Simulation summary

Formula  Symmetry  System  measured  Theory  Remark  Result
layered hexagonal AlN  -  relaxed from P63/mmc  AlN (phase not stated): band gap = 5.9 eV (298 K, listed as indirect)  PBE+D3(BJ)  -  theoretical energy gap 3.43 eV
TiSeTe  P3m1  -  -  rVV10  doubtful: it includes the strain energy of another functional's geometry  E<sub>form</sub> -0.84 eV per atom
GeSnS<sub>2</sub>Se<sub>2</sub>  -  2D slab  -  LDA  -  ionization potential (IP) 6.02 eV
AlInNSb  P3m1  +2% strain applied along the [0001] axis  -  PBEsol  -  theoretical energy gap 0.00 eV
Ni<sub>4</sub>PdFe<sub>3</sub>Mn<sub>2</sub>  P4mm  -  -  r2SCAN  -  N(E) within ~0.2 eV of E<sub>F</sub> 0.648 states/eV per atom; spin polarisation in the vicinity of the Fermi level -56.55 %; largest single-site spin moment (m<sub>max</sub>) 3.829 Bohr magnetons
HgGeTe2  -  sheet  -  RPBE  doubtful  ionization potential (IP) 5.21 eV
Cu3Au-type Pt<sub>3</sub>V  -  -  -  PBEsol  -  theoretical energy gap 0.00 eV
TiSiO<sub>4</sub>  Cmmm  under biaxial strain of -2% in the (001) plane  -  r2SCAN  -  theoretical energy gap 1.53 eV